Simulation summary

Boltzmann equation in r²SCAN gives beryllium tungstate (BeWO₄) (#141) (temperature: 300) a directionally averaged lattice contribution to the thermal conductivity at room temperature (DFT, r2SCAN) of 22.7 W/(m K), a smallest principal value of the lattice thermal conductivity tensor at room temperature from the Boltzmann transport equation with r²SCAN of 20.06 W/(m K), a max/min LTC anisotropy at room temperature (DFT-r2SCAN + BTE) of 1.19, an average phonon broadening relative to mode frequency at room temperature from the BTE with the r2SCAN functional of 1.24 % and a wave-like tunneling fraction of the lattice thermal conductivity at room temperature from the Boltzmann transport equation with r2SCAN of 2.39 %.
Boltzmann equation in r²SCAN predicts that chalcopyrite BeSiAs₂ (#122) (temperature: 300) has a directionally averaged lattice contribution to the thermal conductivity at room temperature (DFT, r2SCAN) of 123.5 W/(m K), a smallest principal value of the lattice thermal conductivity tensor at room temperature from the Boltzmann transport equation with r²SCAN of 123.01 W/(m K), a max/min LTC anisotropy at room temperature (DFT-r2SCAN + BTE) of 1.01, an average phonon broadening relative to mode frequency at room temperature from the BTE with the r2SCAN functional of 0.21 % and a wave-like tunneling fraction of the lattice thermal conductivity at room temperature from the Boltzmann transport equation with r2SCAN of 0.33 %.
Boltzmann equation in r²SCAN gives PbThTeO₆ (#19) (temperature: 300) a directionally averaged lattice contribution to the thermal conductivity at room temperature (DFT, r2SCAN) of 1.92 W/(m K), a smallest principal value of the lattice thermal conductivity tensor at room temperature from the Boltzmann transport equation with r²SCAN of 1.77 W/(m K), a max/min LTC anisotropy at room temperature (DFT-r2SCAN + BTE) of 1.13, an average frequency-normalised phonon broadening at room temperature at the r2SCAN level of 2.4 % and a wave-like tunneling fraction of the lattice thermal conductivity at room temperature from the Boltzmann transport equation with r2SCAN of 17.05 %.
Boltzmann equation in r²SCAN predicts that Hf₂CoCuSn₂ (#115) (temperature: 300) has a directionally averaged lattice contribution to the thermal conductivity at room temperature (DFT, r2SCAN) of 13.1 W/(m K), a smallest principal value of the lattice thermal conductivity tensor at room temperature from the Boltzmann transport equation with r²SCAN of 11.74 W/(m K), a max/min LTC anisotropy at room temperature (DFT-r2SCAN + BTE) of 1.18, an average phonon broadening relative to mode frequency at room temperature from the BTE with the r2SCAN functional of 0.57 % and a wave-like tunneling fraction of the lattice thermal conductivity at room temperature from the Boltzmann transport equation with r2SCAN of 0.61 %.
Boltzmann equation in r²SCAN predicts that GaAl₃As₄ (#121) (temperature: 300) has a directionally averaged lattice contribution to the thermal conductivity at room temperature (DFT, r2SCAN) of 47.1 W/(m K), a smallest principal value of the lattice thermal conductivity tensor at room temperature from the Boltzmann transport equation with r²SCAN of 46.05 W/(m K), a max/min LTC anisotropy at room temperature (DFT-r2SCAN + BTE) of 1.04, an average phonon broadening relative to mode frequency at room temperature from the BTE with the r2SCAN functional of 0.31 % and a wave-like tunneling fraction of the lattice thermal conductivity at room temperature from the Boltzmann transport equation with r2SCAN of 0.22 %.
Boltzmann equation in r²SCAN gives zinc blende germanium carbide (temperature: 300) a directionally averaged lattice contribution to the thermal conductivity at room temperature (DFT, r2SCAN) of 286.8 W/(m K), a smallest principal value of the lattice thermal conductivity tensor at room temperature from the Boltzmann transport equation with r²SCAN of 286.77 W/(m K), a max/min LTC anisotropy at room temperature (DFT-r2SCAN + BTE) of 1.00, an average phonon broadening relative to mode frequency at room temperature from the BTE with the r2SCAN functional of 0.06 % and a wave-like tunneling fraction of the lattice thermal conductivity at room temperature from the Boltzmann transport equation with r2SCAN of 0.63 %.
Boltzmann equation in r²SCAN predicts that manganese carbodiimide (MnCN₂) (#194) (temperature: 300) (remark: without scattering by spins) has a directionally averaged lattice contribution to the thermal conductivity at room temperature (DFT, r2SCAN) of 8.9 W/(m K), a smallest principal value of the lattice thermal conductivity tensor at room temperature from the Boltzmann transport equation with r²SCAN of 8.43 W/(m K) and a max/min LTC anisotropy at room temperature (DFT-r2SCAN + BTE) of 1.15.
Boltzmann equation in r²SCAN gives rhombohedral yttrium oxyfluoride (#166) (temperature: 300) a directionally averaged lattice contribution to the thermal conductivity at room temperature (DFT, r2SCAN) of 7.6 W/(m K), a smallest principal value of the lattice thermal conductivity tensor at room temperature from the Boltzmann transport equation with r²SCAN of 5.84 W/(m K), a max/min LTC anisotropy at room temperature (DFT-r2SCAN + BTE) of 1.44, an average phonon broadening relative to mode frequency at room temperature from the BTE with the r2SCAN functional of 2.60 % and a wave-like tunneling fraction of the lattice thermal conductivity at room temperature from the Boltzmann transport equation with r2SCAN of 5.00 %.
Boltzmann equation in r²SCAN gives SrPtO₃ (#63) (temperature: 300) a directionally averaged lattice contribution to the thermal conductivity at room temperature (DFT, r2SCAN) of 28.6 W/(m K), a smallest principal value of the lattice thermal conductivity tensor at room temperature from the Boltzmann transport equation with r²SCAN of 13.44 W/(m K), a max/min LTC anisotropy at room temperature (DFT-r2SCAN + BTE) of 3.70, an average phonon broadening relative to mode frequency at room temperature from the BTE with the r2SCAN functional of 0.64 % and a wave-like tunneling fraction of the lattice thermal conductivity at room temperature from the Boltzmann transport equation with r2SCAN of 0.52 %.
Boltzmann equation in r²SCAN gives kesterite Cu₂BeSnSe₄ (temperature: 300) a directionally averaged lattice contribution to the thermal conductivity at room temperature (DFT, r2SCAN) of 6.4 W/(m K), a smallest principal value of the lattice thermal conductivity tensor at room temperature from the Boltzmann transport equation with r²SCAN of 6.37 W/(m K), a max/min LTC anisotropy at room temperature (DFT-r2SCAN + BTE) of 1.01, an average phonon broadening relative to mode frequency at room temperature from the BTE with the r2SCAN functional of 1.85 % and a wave-like tunneling fraction of the lattice thermal conductivity at room temperature from the Boltzmann transport equation with r2SCAN of 1.58 %.
Boltzmann equation in r²SCAN predicts that Cs2PbSi (P-42c) (temperature: 300) has a directionally averaged lattice contribution to the thermal conductivity at room temperature (DFT, r2SCAN) of 0.17 W/(m K), a smallest principal value of the lattice thermal conductivity tensor at room temperature from the Boltzmann transport equation with r²SCAN of 0.16 W/(m K), a max/min LTC anisotropy at room temperature (DFT-r2SCAN + BTE) of 1.10, an average phonon broadening relative to mode frequency at room temperature from the BTE with the r2SCAN functional of 6.03 % and a wave-like tunneling fraction of the lattice thermal conductivity at room temperature from the Boltzmann transport equation with r2SCAN of 52.21 %.
Boltzmann equation in r²SCAN gives pyrite-type zinc peroxide (temperature: 300) a directionally averaged lattice contribution to the thermal conductivity at room temperature (DFT, r2SCAN) of 12.8 W/(m K), a smallest principal value of the lattice thermal conductivity tensor at room temperature from the Boltzmann transport equation with r²SCAN of 12.83 W/(m K), a max/min LTC anisotropy at room temperature (DFT-r2SCAN + BTE) of 1.00, an average phonon broadening relative to mode frequency at room temperature from the BTE with the r2SCAN functional of 2.34 % and a wave-like tunneling fraction of the lattice thermal conductivity at room temperature from the Boltzmann transport equation with r2SCAN of 3.50 %.
Boltzmann equation in r²SCAN gives GaAl4As5 (Cmc21) (temperature: 300) a directionally averaged lattice contribution to the thermal conductivity at room temperature (DFT, r2SCAN) of 37.6 W/(m K), a smallest principal value of the lattice thermal conductivity tensor at room temperature from the Boltzmann transport equation with r²SCAN of 31.72 W/(m K), a max/min LTC anisotropy at room temperature (DFT-r2SCAN + BTE) of 1.32, an average phonon broadening relative to mode frequency at room temperature from the BTE with the r2SCAN functional of 0.33 % and a wave-like tunneling fraction of the lattice thermal conductivity at room temperature from the Boltzmann transport equation with r2SCAN of 0.63 %.
Boltzmann equation in r²SCAN predicts that Ru₃IrHgSb₉Te₃ (#146) (temperature: 300) has a directionally averaged lattice contribution to the thermal conductivity at room temperature (DFT, r2SCAN) of 5.54 W/(m K), a smallest principal value of the lattice thermal conductivity tensor at room temperature from the Boltzmann transport equation with r²SCAN of 5.46 W/(m K), a max/min LTC anisotropy at room temperature (DFT-r2SCAN + BTE) of 1.04, an average phonon broadening relative to mode frequency at room temperature from the BTE with the r2SCAN functional of 0.46 % and a wave-like tunneling fraction of the lattice thermal conductivity at room temperature from the Boltzmann transport equation with r2SCAN of 1.93 %.
Boltzmann equation in r²SCAN predicts that IrBO₃ (#167) (temperature: 300) has a directionally averaged lattice contribution to the thermal conductivity at room temperature (DFT, r2SCAN) of 73.5 W/(m K), a smallest principal value of the lattice thermal conductivity tensor at room temperature from the Boltzmann transport equation with r²SCAN of 68.92 W/(m K), a max/min LTC anisotropy at room temperature (DFT-r2SCAN + BTE) of 1.10, an average phonon broadening relative to mode frequency at room temperature from the BTE with the r2SCAN functional of 0.54 % and a wave-like tunneling fraction of the lattice thermal conductivity at room temperature from the Boltzmann transport equation with r2SCAN of 0.48 %.
Boltzmann equation in r²SCAN gives YAlTeO6 (P312) (temperature: 300) a directionally averaged lattice contribution to the thermal conductivity at room temperature (DFT, r2SCAN) of 12.6 W/(m K), a smallest principal value of the lattice thermal conductivity tensor at room temperature from the Boltzmann transport equation with r²SCAN of 10.82 W/(m K), a max/min LTC anisotropy at room temperature (DFT-r2SCAN + BTE) of 1.24, an average phonon broadening relative to mode frequency at room temperature from the BTE with the r2SCAN functional of 0.91 % and a wave-like tunneling fraction of the lattice thermal conductivity at room temperature from the Boltzmann transport equation with r2SCAN of 1.36 %.